Simulation summary

According to HSE06 on r2SCAN geometries, an extra Ru atom in amorphous HfO2 (charge +3, Fermi level at mid-gap, mean over cells' lowest sites) (remark: not checked against measurements; a learned potential made the glass) has a solution energy relative to a free Ru atom of -2.83 eV. According to DFT (r2SCAN), an extra Mo atom in amorphous WSi2 (relaxed from the largest voids, mean over sites) (remark: not checked against measurements; a learned potential made the glass) has a solution energy relative to bulk Mo of -0.33 eV. At the rev-vdW-DF2 on r2SCAN+rVV10 geometries level, one He atom in hydrogenated amorphous SiCN with 39 atomic percent hydrogen (simulated as Si$_{36}$N$_{22}$C$_{28}$H$_{54}$) (most favorable site in one cell, center to nearest glass atom 2.82 Å before insertion, shortest contact after insertion 2.82 Å for He–H) (remark: not checked against measurements; the glass is a bond-switching model) shows an incorporation energy E$_{inc}$ (free-gas reference, negative means bound) of -0.05 eV. At the r2SCAN+rVV10 on r2SCAN geometries level, an In atom inserted into amorphous Si$_2$N$_2$O (net charge +2, Fermi energy at midgap, cell average over ground-state sites) (remark: not checked against measurements; a learned potential made the glass; the guest binds to a flaw of the glass in some cells) shows a solution energy relative to bulk In of 2.87 eV and a solution energy relative to a free In atom of 0.23 eV. According to DFT (r2SCAN), Sb interstitial in hydrogenated amorphous silicon carbonitride (a-SiCN:H, 39 at.% H) (defect charge 0, energetically preferred site of each cell, arithmetic mean over cells) (remark: not checked against measurements; the glass is a bond-switching model; the glass settled further in some cells) has a solution energy relative to bulk Sb of 1.40 eV and a solution energy relative to a free Sb atom of -1.14 eV. At the optB86b-vdW on r2SCAN geometries level, Al$_{i}$ in nickel monosilicide in Pnma, No. 62 (remark: not checked against measurements; it pushes an atom of Ni off its site) shows a solution energy of Al relative to bulk Al of 2.14 eV. According to PBE0-D3(BJ) on r2SCAN+rVV10 geometries, one CH4 molecule in hydrogenated amorphous carbon (a-C:H) with 36% H (modelled as C96H54) (at one cell's lowest site, centred 2.63 Å from the nearest atom of the undisturbed glass, closest contact H to H 2.10 Å) (remark: not checked against measurements; the glass is a bond-switching model) has an incorporation energy E$_{inc}$ (free-gas reference, negative means bound) of -0.29 eV. According to PBEsol on r2SCAN geometries, an extra Si atom in amorphous TiSi (relaxed from the largest voids, mean over sites) (remark: not checked against measurements; a learned potential made the glass) has a solution energy relative to bulk Si of 0.19 eV. According to PBEsol on rescaled r2SCAN geometries, O trapped at a vacancy of Ni in Ni3Al in Pm-3m (O next to 4 Ni, including the vacancy's formation, O taken from O2 gas, removed Ni referred to the pure element) (remark: not checked against measurements; run without spin, though r2SCAN would give the crystal moments) has a solution energy without ZPE correction of -0.01 eV and a dissolution energy with r2SCAN zero-point correction of 0.01 eV. According to RPBE on r2SCAN geometries, Al$_{Re}$ in rhenium in P6$_3$/mmc, No. 194 (remark: not checked against measurements) has a solution energy of Al relative to bulk Al of -0.06 eV. According to PBEsol on r2SCAN geometries, an Cu atom inserted into amorphous Y$_2$O$_3$ (defect charge 0, energetically preferred site of each cell, arithmetic mean over cells) (remark: not checked against measurements; a learned potential made the glass; charge or spin leaves the guest in some cells; the glass settled further in some cells) has a solution energy relative to bulk Cu of 1.38 eV and a solution energy relative to a free Cu atom of -2.69 eV. According to DFT (r2SCAN), an Al atom inserted into amorphous CaMgSi$_2$O$_6$ (defect charge 0, energetically preferred site of each cell, arithmetic mean over cells) (remark: not checked against measurements; a learned potential made the glass; charge or spin leaves the guest in some cells) has a solution energy relative to bulk Al of 0.60 eV and a solution energy relative to a free Al atom of -2.99 eV. According to rev-vdW-DF2 on r2SCAN+rVV10 geometries, one triplet O2 molecule in a-SiO$_2$ (normal density, bond-switching model) (lowest-energy site in one cell, centered 3.25 Å from the nearest atom of the pristine glass, shortest O–O contact 3.19 Å) (remark: not checked against measurements; the glass is a bond-switching model; the search can miss sites where the gas takes an electron or reacts) has an incorporation energy E$_{inc}$ (free-gas reference, negative means bound) of -0.26 eV. According to RPBE on r2SCAN geometries, Mo$_{Ti}$ in N$_2$TaTi in I4$_1$/amd, No. 141 (alloy with an ordered atomic arrangement) (remark: not checked against measurements) has a Mo impurity formation energy, referenced to bulk Mo and bulk Ti of 3.08 eV. At the optB86b-vdW on r2SCAN geometries level, Co$_{Ta}$ in tantalum disilicide in P6$_2$22, No. 180 (remark: not checked against measurements) shows a Co impurity formation energy, referenced to bulk Co and bulk Ta of 1.90 eV. At the r2SCAN+rVV10 on r2SCAN geometries level, an Sb atom inserted into amorphous Si$_2$N$_2$O (net charge +2, Fermi energy at midgap, cell average over ground-state sites) (remark: not checked against measurements; a learned potential made the glass; the guest binds to a flaw of the glass in some cells) shows a solution energy relative to bulk Sb of 3.83 eV and a solution energy relative to a free Sb atom of 1.04 eV.